Relaxed structures from a DFT study of these cases:
- a Si vacancy with added H near the interface of pseudomorphic Si0.75Ge0.25 on Si(001)
- a Si vacancy near the interface of pseudomorphic Si0.75Ge0.25 on Si(001)

They can include metastable forms and reference structures, such as a clean host or a free molecule. Learned potentials proposed many of the starting structures, and made any amorphous part.

A periodic cell (Ge30HSi209, charge -1), relaxed in r2SCAN:
240
Lattice="12.174 0 0 0 12.174 0 0 0 32.9198" pbc="T T T"
Si 7.923 0.596 0.688
Si 11.574 1.848 0.69
Si 3.046 3.027 0.708
Si 6.689 4.283 0.689
Ge 10.353 5.47 0.713
Si 1.836 6.679 0.706
Si 5.475 7.92 0.705
Ge 9.128 9.132 0.714
Ge 0.635 10.305 0.69
Si 4.276 11.561 0.714
Ge 0.016 0.021 2.089
Si 3.662 1.212 2.082
Ge 7.313 2.44 2.085
Si 10.974 3.628 2.106
Si 2.41 4.846 2.061
Si 6.11 6.104 2.057
Si 9.754 7.305 2.119
Si 1.233 8.476 2.107
Si 4.86 9.734 2.088
Si 8.477 10.976 2.09
Ge 4.25 5.496 3.44
Si 7.913 6.711 3.441
Si 1.863 0.611 3.471
Si 5.47 1.798 3.465
Si 9.164 3.031 3.479
Si 0.604 4.275 3.463
Si 11.581 7.896 3.479
Si 3.039 9.136 3.468
Si 6.671 10.354 3.464
Ge 10.307 11.57 3.501
Si 6.085 0.004 4.845
Si 3.609 7.319 4.844
Si 7.294 8.519 4.796
Si 10.97 9.712 4.834
Si 2.462 10.975 4.83
Si 9.716 1.246 4.899
Ge 1.205 2.436 4.875
Ge 4.866 3.627 4.881
Ge 8.53 4.879 4.859
Si 0.001 6.079 4.861
Si 7.881 0.646 6.231
Si 1.816 6.689 6.23
Ge 5.474 7.889 6.208
Ge 9.13 9.088 6.212
Ge 0.612 10.375 6.23
Si 4.255 11.62 6.207
Si 11.526 1.834 6.279
Si 3.024 3.055 6.289
Si 6.701 4.258 6.269
Si 10.376 5.472 6.259
Si 3.645 1.231 7.627
Si 7.293 2.446 7.63
Si 2.418 4.884 7.63
Si 6.072 6.061 7.632
Si 9.713 7.256 7.629
Si 1.198 8.506 7.59
Ge 4.87 9.789 7.605
Ge 8.529 10.983 7.625
Si 12.162 0.036 7.652
Si 10.945 3.659 7.652
Si 1.819 0.644 9
Si 5.463 1.863 8.991
Si 9.108 3.045 9.013
Si 0.601 4.279 9.012
Si 4.249 5.457 8.994
Si 7.892 6.66 8.987
Ge 11.543 7.928 9.013
Ge 2.992 9.155 9.007
Si 6.695 10.36 9.007
Si 10.363 11.59 9.037
Ge 6.096 0.029 10.382
Si 9.717 1.229 10.386
Si 1.238 2.468 10.374
Si 4.848 3.659 10.389
Si 8.462 4.858 10.377
Si 0.009 6.088 10.398
Ge 3.639 7.279 10.414
Ge 7.298 8.514 10.389
Si 10.937 9.775 10.423
Si 2.359 10.999 10.381
Ge 10.302 5.523 11.75
Si 7.926 0.636 11.792
Ge 11.575 1.821 11.766
Si 3.03 3.078 11.774
Si 6.652 4.277 11.775
Si 1.79 6.691 11.806
Si 5.473 7.888 11.801
Si 9.119 9.177 11.792
Si 0.59 10.36 11.783
Ge 4.197 11.594 11.772
Si 7.285 2.457 13.128
Si 1.216 8.541 13.141
Si 3.596 1.262 13.156
Ge 10.941 3.685 13.203
Si 2.424 4.887 13.171
Si 6.038 6.084 13.185
Si 9.675 7.352 13.153
Ge 4.849 9.725 13.187
Si 8.512 10.99 13.169
Si 12.169 12.155 13.178
Si 1.814 0.606 14.528
Si 9.06 3.063 14.526
Si 7.868 6.714 14.522
Ge 11.53 7.963 14.526
Si 6.697 10.379 14.547
Si 10.341 11.575 14.538
Ge 5.449 1.851 14.55
Si 0.63 4.298 14.559
Si 4.201 5.525 14.588
Si 2.995 9.127 14.571
Ge 9.712 1.245 15.932
Ge 1.21 2.446 15.936
Si 4.824 3.704 15.946
Si 8.451 4.87 15.871
Si 7.262 8.537 15.887
Si 10.944 9.792 15.942
Si 2.425 10.976 15.901
Si 6.077 12.169 15.942
Ge 12.167 6.114 15.976
Si 3.547 7.342 15.998
Si 10.258 5.425 17.235
Si 9.086 9.14 17.24
Si 7.887 0.587 17.325
Si 11.546 1.874 17.344
Si 3.026 3.111 17.339
Si 6.665 4.272 17.285
Si 5.444 7.934 17.277
Si 0.621 10.397 17.286
Si 4.239 11.582 17.287
Si 1.715 6.854 17.477
Si 9.59 7.243 18.523
Si 12.172 0.032 18.647
Si 7.296 2.439 18.648
Si 6.037 6.092 18.644
Si 3.644 1.251 18.655
Si 10.934 3.703 18.685
Si 2.364 4.946 18.7
Si 4.867 9.758 18.653
Si 8.556 10.932 18.668
Si 1.007 8.723 18.887
H 10.799 7.542 19.331
Si 1.812 0.673 20.019
Si 5.481 1.83 20.017
Si 9.141 2.976 20.018
Si 4.225 5.505 20.025
Si 7.873 6.648 19.998
Si 3.027 9.189 20.007
Si 6.718 10.326 20.007
Si 10.462 11.35 20.018
Si 0.516 4.472 20.079
Si 11.338 9.288 21.11
Si 9.799 1.092 21.332
Si 1.182 2.542 21.352
Si 4.869 3.666 21.369
Si 8.549 4.831 21.372
Si 12.06 6.406 21.424
Si 3.639 7.347 21.377
Si 7.358 8.496 21.364
Si 2.486 11.016 21.384
Si 6.126 12.167 21.361
Si 9.328 9.036 22.573
Si 7.968 0.565 22.709
Si 11.58 1.798 22.707
Si 3.038 3.055 22.721
Si 6.713 4.244 22.725
Si 10.377 5.451 22.745
Si 1.817 6.7 22.742
Si 5.506 7.908 22.715
Si 0.664 10.273 22.669
Si 4.311 11.58 22.736
Si 8.62 10.867 23.988
Si 0.019 12.117 24.028
Si 3.67 1.225 24.078
Si 7.335 2.401 24.067
Si 10.962 3.612 24.084
Si 2.449 4.874 24.089
Si 6.103 6.077 24.083
Si 9.749 7.275 24.084
Si 1.277 8.52 24.114
Si 4.908 9.732 24.081
Si 1.839 0.575 25.411
Si 5.505 1.814 25.433
Si 9.144 3.016 25.447
Si 0.62 4.241 25.435
Si 4.28 5.464 25.446
Si 7.927 6.685 25.447
Si 11.589 7.898 25.433
Si 6.772 10.316 25.393
Si 10.376 11.534 25.412
Si 3.093 9.126 25.464
Si 9.757 1.183 26.791
Si 1.232 2.407 26.783
Si 4.898 3.636 26.801
Si 8.535 4.85 26.801
Si 0.016 6.071 26.799
Si 3.682 7.29 26.811
Si 7.326 8.509 26.803
Si 10.98 9.721 26.796
Si 2.464 10.952 26.804
Si 6.13 12.145 26.768
Si 3.062 3.023 28.148
Si 7.93 0.588 28.156
Si 11.582 1.808 28.154
Si 6.713 4.246 28.17
Si 10.362 5.461 28.16
Si 1.845 6.683 28.159
Si 5.502 7.901 28.167
Si 9.152 9.121 28.162
Si 0.632 10.336 28.157
Si 4.298 11.555 28.15
Si 3.679 1.207 29.519
Si 7.319 2.414 29.524
Si 10.971 3.635 29.524
Si 2.452 4.853 29.514
Si 6.099 6.072 29.528
Si 9.749 7.288 29.519
Si 1.236 8.511 29.521
Si 4.888 9.727 29.519
Si 8.535 10.945 29.527
Si 0.021 12.161 29.52
Si 1.847 0.598 30.881
Si 5.491 1.819 30.896
Si 9.14 3.027 30.886
Si 0.629 4.251 30.881
Si 4.268 5.468 30.89
Si 7.919 6.688 30.884
Si 11.577 7.899 30.873
Si 3.065 9.118 30.884
Si 6.704 10.341 30.887
Si 10.365 11.564 30.881
Si 1.233 2.426 32.247
Si 8.508 4.856 32.236
Si 0.029 6.086 32.239
Si 7.285 8.507 32.243
Si 10.962 9.726 32.218
Si 2.482 10.952 32.237
Si 9.754 1.209 32.257
Si 4.868 3.646 32.26
Si 3.658 7.294 32.261
Si 6.096 12.163 32.258

A periodic cell (Ge30HSi209, charge -1), relaxed in r2SCAN:
240
Lattice="12.174 0 0 0 12.174 0 0 0 32.9198" pbc="T T T"
Si 7.913 0.587 0.684
Si 11.565 1.841 0.689
Si 3.038 3.02 0.705
Si 6.679 4.275 0.683
Ge 10.343 5.463 0.708
Si 1.827 6.672 0.702
Si 5.465 7.911 0.699
Ge 9.118 9.123 0.709
Ge 0.625 10.297 0.687
Si 4.267 11.552 0.711
Ge 0.016 0.017 2.087
Si 3.662 1.206 2.078
Ge 7.311 2.435 2.08
Si 10.972 3.625 2.102
Si 2.41 4.842 2.058
Si 6.108 6.099 2.052
Si 9.753 7.3 2.115
Si 1.232 8.471 2.104
Si 4.858 9.727 2.084
Si 8.475 10.97 2.086
Ge 4.251 5.495 3.439
Si 7.912 6.708 3.437
Si 1.866 0.607 3.468
Si 5.471 1.795 3.462
Si 9.165 3.028 3.475
Si 0.606 4.272 3.459
Si 11.582 7.893 3.475
Si 3.041 9.132 3.466
Si 6.671 10.35 3.461
Ge 10.308 11.566 3.497
Si 6.092 0.003 4.842
Si 3.619 7.321 4.845
Si 7.301 8.518 4.794
Si 10.979 9.711 4.832
Si 2.471 10.974 4.829
Si 9.724 1.245 4.894
Ge 1.216 2.435 4.87
Ge 4.875 3.627 4.878
Ge 8.538 4.88 4.854
Si 0.011 6.079 4.857
Si 7.891 0.648 6.227
Si 1.828 6.69 6.23
Ge 5.486 7.896 6.213
Ge 9.14 9.089 6.208
Ge 0.623 10.374 6.229
Si 4.265 11.621 6.208
Si 11.539 1.832 6.271
Si 3.036 3.056 6.287
Si 6.712 4.261 6.265
Si 10.387 5.473 6.253
Si 0.004 0.039 7.648
Si 3.663 1.235 7.627
Si 7.31 2.452 7.626
Si 10.967 3.66 7.64
Si 2.438 4.887 7.63
Si 6.091 6.065 7.63
Si 9.732 7.26 7.623
Si 1.218 8.508 7.591
Ge 4.892 9.8 7.614
Ge 8.546 10.988 7.621
Si 1.837 0.647 8.997
Si 5.483 1.873 8.99
Si 9.136 3.046 9
Si 0.62 4.282 9.006
Si 4.272 5.462 8.995
Si 7.915 6.666 8.982
Ge 11.563 7.931 9.011
Ge 3.014 9.158 9.012
Si 6.722 10.379 9.018
Si 10.381 11.594 9.034
Ge 6.135 0.059 10.397
Si 9.74 1.236 10.382
Si 1.258 2.473 10.369
Si 4.877 3.667 10.393
Si 8.504 4.862 10.36
Si 0.036 6.093 10.393
Ge 3.672 7.284 10.42
Ge 7.33 8.524 10.385
Si 10.963 9.781 10.419
Si 2.386 11.007 10.381
Ge 10.332 5.533 11.748
Si 7.966 0.674 11.819
Ge 11.595 1.826 11.762
Si 3.048 3.088 11.767
Si 6.709 4.275 11.758
Si 1.818 6.694 11.803
Si 5.516 7.894 11.802
Si 9.149 9.187 11.793
Si 0.616 10.368 11.78
Ge 4.229 11.609 11.765
Si 3.625 1.278 13.149
Si 1.247 8.548 13.133
Si 7.35 2.509 13.176
Ge 10.966 3.691 13.2
Si 2.447 4.89 13.173
Si 6.128 6.078 13.158
Si 9.715 7.364 13.155
Ge 4.894 9.743 13.175
Si 8.543 11.005 13.167
Si 0.018 12.163 13.175
Si 1.842 0.618 14.516
Ge 5.482 1.865 14.54
Si 4.297 5.488 14.512
Si 7.927 6.728 14.545
Ge 11.567 7.976 14.528
Si 3.04 9.132 14.542
Si 10.362 11.596 14.539
Si 9.121 3.156 14.608
Si 0.641 4.295 14.562
Si 6.737 10.39 14.552
Si 6.09 0.009 15.926
Ge 9.732 1.269 15.937
Ge 1.232 2.443 15.943
Si 4.885 3.712 15.944
Si 3.714 7.311 15.868
Si 7.324 8.555 15.895
Si 10.942 9.801 15.938
Si 2.454 10.981 15.877
Si 8.579 4.999 16.013
Ge 0.015 6.117 15.978
Si 0.63 10.413 17.24
Si 7.877 0.639 17.308
Si 3.076 3.085 17.326
Si 6.719 4.313 17.295
Si 1.94 6.706 17.251
Si 5.509 7.936 17.26
Si 9.115 9.162 17.288
Si 4.26 11.575 17.273
Si 11.559 1.881 17.359
Si 10.368 5.674 17.488
Si 1.363 8.579 18.515
Si 3.652 1.225 18.65
Si 4.892 9.75 18.631
Si 8.51 10.987 18.633
Si 12.154 0.002 18.669
Si 7.301 2.469 18.655
Si 10.96 3.736 18.706
Si 2.425 4.904 18.686
Si 6.096 6.12 18.654
Si 9.809 7.607 18.91
H 0.21 8.083 19.308
Si 1.809 0.639 20.009
Si 5.479 1.827 20.01
Si 9.144 3.008 20.023
Si 4.271 5.494 20.017
Si 7.924 6.716 20.019
Si 3.081 9.144 19.996
Si 6.707 10.334 20.005
Si 10.374 11.37 20.01
Si 0.564 4.438 20.085
Si 10.885 9.2 21.072
Si 9.757 1.111 21.332
Si 1.19 2.502 21.349
Si 2.387 10.941 21.348
Si 4.865 3.651 21.37
Si 8.539 4.859 21.374
Si 12.08 6.364 21.391
Si 3.608 7.294 21.38
Si 7.241 8.49 21.393
Si 6.07 12.153 21.358
Si 0.497 10.153 22.547
Si 7.917 0.565 22.705
Si 11.56 1.779 22.698
Si 3.032 3.028 22.721
Si 6.704 4.242 22.72
Si 10.377 5.452 22.729
Si 1.792 6.643 22.741
Si 5.428 7.887 22.742
Si 9.134 9.031 22.668
Si 4.23 11.535 22.71
Si 8.543 10.892 24.031
Si 12.147 12.048 23.965
Si 3.635 1.187 24.066
Si 7.305 2.398 24.068
Si 10.943 3.602 24.073
Si 2.437 4.838 24.095
Si 6.073 6.058 24.09
Si 9.709 7.245 24.095
Si 1.211 8.49 24.066
Si 4.846 9.721 24.087
Si 1.787 0.534 25.377
Si 5.471 1.79 25.424
Si 9.124 3.001 25.44
Si 0.596 4.219 25.431
Si 11.553 7.879 25.426
Si 3.021 9.112 25.44
Si 6.706 10.306 25.411
Si 10.35 11.521 25.405
Si 4.256 5.44 25.453
Si 7.894 6.658 25.458
Si 9.736 1.17 26.786
Si 1.2 2.374 26.764
Si 4.87 3.611 26.8
Si 8.509 4.825 26.804
Si 12.162 6.053 26.791
Si 3.64 7.279 26.793
Si 7.293 8.493 26.802
Si 10.95 9.706 26.789
Si 2.422 10.935 26.794
Si 6.091 12.136 26.779
Si 3.03 2.997 28.137
Si 4.257 11.54 28.147
Si 7.908 0.573 28.152
Si 11.559 1.792 28.151
Si 6.687 4.22 28.169
Si 10.338 5.445 28.157
Si 1.815 6.668 28.152
Si 5.465 7.888 28.155
Si 9.124 9.107 28.157
Si 0.599 10.322 28.154
Si 3.652 1.192 29.517
Si 7.301 2.397 29.525
Si 10.954 3.622 29.52
Si 2.429 4.835 29.502
Si 6.073 6.058 29.515
Si 9.729 7.276 29.513
Si 1.214 8.498 29.516
Si 4.863 9.714 29.513
Si 8.515 10.932 29.524
Si 12.173 12.149 29.519
Si 1.826 0.586 30.882
Si 5.472 1.803 30.892
Si 9.125 3.015 30.884
Si 0.612 4.24 30.877
Si 4.247 5.453 30.881
Si 7.897 6.676 30.874
Si 11.558 7.888 30.869
Si 3.045 9.106 30.879
Si 6.684 10.329 30.88
Si 10.346 11.553 30.879
Si 1.221 2.418 32.246
Si 8.495 4.848 32.229
Si 0.018 6.077 32.235
Si 7.272 8.497 32.235
Si 10.951 9.717 32.215
Si 2.47 10.942 32.235
Si 9.743 1.2 32.256
Si 4.857 3.635 32.254
Si 3.646 7.283 32.253
Si 6.084 12.152 32.254

A periodic cell (Ge30HSi209, charge -1), relaxed in r2SCAN:
240
Lattice="12.174 0 0 0 12.174 0 0 0 32.9198" pbc="T T T"
Si 7.913 0.591 0.688
Si 11.563 1.846 0.695
Si 3.036 3.025 0.709
Si 6.678 4.279 0.688
Ge 10.341 5.468 0.712
Si 1.827 6.677 0.706
Si 5.465 7.915 0.702
Ge 9.117 9.126 0.712
Ge 0.626 10.301 0.691
Si 4.267 11.557 0.714
Ge 0.018 0.021 2.091
Si 3.663 1.211 2.082
Ge 7.313 2.439 2.084
Si 10.971 3.63 2.107
Si 2.411 4.846 2.063
Si 6.108 6.103 2.056
Si 9.753 7.304 2.12
Si 1.234 8.475 2.109
Si 4.86 9.732 2.087
Si 8.476 10.973 2.089
Ge 4.253 5.497 3.443
Si 7.914 6.709 3.44
Si 1.869 0.609 3.472
Si 5.473 1.797 3.465
Si 9.166 3.029 3.48
Si 0.607 4.275 3.463
Si 11.584 7.895 3.479
Si 3.044 9.136 3.469
Si 6.674 10.351 3.463
Ge 10.311 11.567 3.5
Si 6.097 0.005 4.845
Si 3.623 7.324 4.848
Si 7.305 8.519 4.796
Si 10.983 9.712 4.836
Si 2.475 10.976 4.832
Si 9.73 1.246 4.899
Ge 1.22 2.438 4.874
Ge 4.878 3.629 4.881
Ge 8.54 4.881 4.857
Si 0.015 6.081 4.862
Si 7.897 0.646 6.23
Si 1.834 6.691 6.233
Ge 5.491 7.895 6.215
Ge 9.144 9.087 6.21
Ge 0.63 10.373 6.232
Si 4.272 11.621 6.211
Si 11.546 1.831 6.277
Si 3.04 3.057 6.291
Si 6.716 4.261 6.269
Si 10.391 5.472 6.256
Si 3.67 1.235 7.629
Si 7.317 2.45 7.628
Si 10.972 3.66 7.643
Si 2.446 4.889 7.633
Si 6.096 6.064 7.633
Si 9.738 7.259 7.627
Si 1.226 8.509 7.596
Ge 4.899 9.799 7.615
Ge 8.552 10.985 7.624
Si 0.015 0.036 7.654
Si 1.851 0.641 9.003
Si 5.491 1.87 8.992
Si 9.141 3.045 9.003
Si 0.628 4.282 9.007
Si 4.28 5.461 9.001
Si 7.92 6.664 8.984
Ge 11.571 7.928 9.012
Ge 3.025 9.156 9.016
Si 6.728 10.375 9.021
Si 10.389 11.588 9.034
Ge 6.139 0.055 10.398
Si 9.747 1.23 10.378
Si 1.27 2.473 10.364
Si 4.891 3.665 10.396
Si 8.509 4.86 10.364
Si 0.044 6.091 10.396
Ge 3.684 7.284 10.427
Ge 7.336 8.52 10.389
Si 10.973 9.777 10.422
Si 2.404 11.001 10.393
Ge 11.606 1.822 11.748
Ge 10.339 5.531 11.749
Si 7.971 0.669 11.814
Si 3.063 3.078 11.763
Si 6.718 4.277 11.769
Si 1.828 6.691 11.805
Si 5.528 7.89 11.816
Si 9.157 9.18 11.793
Si 0.629 10.359 11.782
Ge 4.25 11.595 11.787
Si 1.26 8.542 13.14
Si 3.632 1.271 13.155
Si 7.361 2.502 13.174
Ge 10.974 3.679 13.186
Si 2.469 4.882 13.162
Si 6.138 6.079 13.18
Si 9.725 7.362 13.16
Ge 4.917 9.727 13.21
Si 8.545 11 13.159
Si 0.032 12.165 13.161
Si 1.849 0.597 14.52
Ge 5.495 1.859 14.537
Si 0.662 4.273 14.528
Si 4.298 5.491 14.528
Ge 11.577 7.969 14.534
Si 10.367 11.604 14.505
Si 9.134 3.152 14.601
Si 7.946 6.729 14.566
Si 3.048 9.118 14.564
Si 6.774 10.372 14.587
Si 6.086 -0.001 15.928
Ge 9.734 1.258 15.919
Ge 1.248 2.436 15.926
Si 4.912 3.711 15.94
Ge 0.053 6.082 15.94
Si 3.707 7.301 15.906
Si 10.958 9.831 15.904
Si 2.436 10.959 15.899
Si 8.611 4.992 16.017
Si 7.378 8.543 15.961
Si 7.871 0.645 17.294
Si 11.568 1.86 17.328
Si 3.101 3.072 17.305
Si 6.745 4.33 17.299
Si 1.901 6.739 17.289
Si 5.518 7.933 17.28
Si 9.209 9.183 17.337
Si 0.616 10.347 17.264
Si 4.249 11.552 17.274
Si 10.426 5.678 17.464
Si 3.654 1.21 18.64
Si 7.307 2.477 18.649
Si 0.925 8.418 18.593
Si 4.775 9.704 18.647
Si 8.463 10.997 18.632
Si 12.142 12.159 18.642
Si 10.976 3.712 18.667
Si 2.491 4.902 18.652
Si 6.207 6.158 18.676
Si 10.172 7.693 18.921
Si 2.853 9.043 19.928
Si 1.813 0.568 19.989
Si 5.479 1.825 20.001
Si 9.143 3.064 20.011
Si 0.666 4.224 20.014
Si 4.334 5.498 20.007
Si 8.111 6.813 19.997
Si 6.635 10.324 19.991
Si 10.297 11.54 20
H 11.921 7.14 20.672
Si 10.763 9.516 21.114
Si 8.536 4.908 21.348
Si 3.607 7.293 21.341
Si 2.367 10.878 21.32
Si 9.717 1.208 21.352
Si 1.226 2.385 21.362
Si 4.876 3.648 21.364
Si 7.263 8.518 21.378
Si 6.052 12.154 21.352
Si 0.061 5.938 21.485
Si 0.465 10.194 22.549
Si 7.888 0.588 22.712
Si 11.551 1.783 22.712
Si 3.047 3.012 22.719
Si 6.707 4.262 22.708
Si 5.43 7.899 22.705
Si 9.09 9.137 22.714
Si 4.206 11.518 22.688
Si 10.338 5.429 22.763
Si 1.866 6.63 22.781
Si 1.177 8.493 24.041
Si 12.128 12.059 23.992
Si 3.631 1.171 24.064
Si 7.292 2.42 24.069
Si 10.944 3.596 24.103
Si 2.453 4.809 24.12
Si 6.065 6.075 24.07
Si 9.719 7.297 24.069
Si 4.84 9.721 24.071
Si 8.492 10.944 24.089
Si 1.778 0.545 25.384
Si 5.461 1.796 25.425
Si 7.897 6.679 25.43
Si 11.546 7.887 25.432
Si 3.003 9.115 25.414
Si 6.665 10.329 25.439
Si 10.331 11.537 25.43
Si 9.112 3.004 25.452
Si 0.598 4.223 25.452
Si 4.269 5.445 25.459
Si 9.729 1.184 26.808
Si 1.197 2.378 26.781
Si 4.867 3.614 26.806
Si 8.504 4.846 26.794
Si 12.159 6.062 26.799
Si 3.628 7.289 26.782
Si 7.288 8.503 26.795
Si 10.942 9.715 26.796
Si 2.414 10.935 26.788
Si 6.068 12.154 26.801
Si 3.027 3.006 28.147
Si 5.458 7.894 28.147
Si 7.897 0.581 28.163
Si 11.555 1.802 28.166
Si 6.687 4.231 28.167
Si 10.331 5.454 28.158
Si 1.813 6.677 28.156
Si 9.116 9.112 28.159
Si 0.595 10.328 28.157
Si 4.238 11.55 28.157
Si 3.642 1.2 29.529
Si 7.298 2.409 29.53
Si 10.949 3.634 29.528
Si 2.425 4.845 29.508
Si 6.066 6.066 29.514
Si 9.723 7.283 29.516
Si 1.211 8.506 29.52
Si 4.86 9.72 29.511
Si 8.511 10.937 29.528
Si 12.17 12.153 29.525
Si 1.819 0.594 30.892
Si 5.468 1.811 30.895
Si 9.121 3.023 30.89
Si 0.609 4.25 30.883
Si 4.245 5.46 30.885
Si 7.891 6.682 30.874
Si 11.555 7.893 30.871
Si 3.044 9.111 30.882
Si 6.68 10.333 30.882
Si 10.343 11.557 30.884
Si 8.492 4.855 32.233
Si 0.016 6.085 32.24
Si 7.27 8.502 32.238
Si 10.95 9.722 32.22
Si 2.47 10.947 32.239
Si 9.742 1.205 32.26
Si 1.216 2.426 32.252
Si 4.854 3.641 32.258
Si 3.645 7.289 32.257
Si 6.084 12.158 32.256
